In2GaBAlSb5 [C2]; GGA-PBEsol; formation energy per atom 0.09 eV atom⁻¹
In4CN3 [Pm-3m]; LDA; density of states within about 0.4 eV of the Fermi energy 0.324 states/eV per atom
(001)-oriented TiGeSi surface [C2/c], d_slab = 6.5 Å; PET-MAD-S 1.6 (machine-learned potential); surface energy 1.71 J m⁻²
YInTeSe [R3m]; GGA-PBEsol; formation energy per atom -1.12 eV atom⁻¹
wurtzite zinc oxide [P6_3mc]; GGA-PBEsol; formation energy per atom -1.49 eV atom⁻¹ [lab value: formation enthalpy = -350 kJ/mol (wurtzite, 300 K)]
(111)-oriented vacancy-ordered double perovskite cesium hexachlorostannate surface, d_slab = 6.0 Å; HSE06@PBE; theoretical lowest direct band-gap energy E_dir 4.361 eV [lab value: bulk Cs2SnCl6 (vacancy-ordered double perovskite, Fm-3m): band gap = 3.9 eV]
CdI2-type MgBr2 [P-3m1], S substituting for Br, under -0.5% of biaxial strain in the (0001) plane, 1 in 18; PBE+D3(BJ); theoretical largest eigenvalue gap in the neighborhood of the Fermi level 3.636 eV; theoretical energy of the lowest unoccupied state relative to the highest occupied state 0.616 eV [lab value: undoped MgBr2 (P-3m1): band gap = 8.2 eV]
Hf2ZrS4Te2 [C2/m]; PBE+D3(BJ); formation energy per atom -1.38 eV atom⁻¹
indium phosphide, film, in (110) orientation,, thickness ≈ 8 Å, Sb substituted for the outermost P; PBE+D4; EA 3.71 eV
TiNb5CrWC4 [Pm]; GGA-PBEsol; volume per atom 12.9 Å³/atom
CaMgF4 [I4_1md]; revPBE (remark: doubtful: it includes the strain energy of another functional's geometry); energy of mixing ΔE_mix (reference states: MgF2 and CaF2, both in space group P42/mnm) 31.23 meV atom⁻¹
akdalaite (HAl5O8), Si_Al center (site 1 of 3), 1 out of 10; r2SCAN+rVV10; net spin magnetisation per cell 1 μ_B; maximum atom-resolved spin moment 0.161 μ_B
(100)-oriented monoclinic GaAlO3 surface [C2/m], d_slab = 11.8 Å; GGA-PBEsol; mean nearest-neighbor separation 1.810 Å; slab thickness between the outermost nuclei 9.857 Å; min. internuclear distance 1.761 Å
Pt3S2Se4 [P3m1], neutral S vacancy (site 1 of 2), 36-atom cell, from the pure elements; optB88-vdW (remark: doubtful: it includes the strain energy of another functional's geometry); energy of formation 1.91 eV
tungsten sulfoselenide [C2/m], neutral V_W center (site 1 of 2), pure-element reservoirs, 24-atom supercell; PBE+D3(BJ); energy of formation 5.19 eV
Ti3NbCN3 [Cm]; GGA-PBEsol; lattice parameter a 10.03 Å; unit-cell edge length b 3.019 Å; length of lattice vector c 5.240 Å; density ρ 6.178 g/cm3; mean nearest-neighbor separation 2.109 Å; lattice angle β of the conventional cell 100.1 deg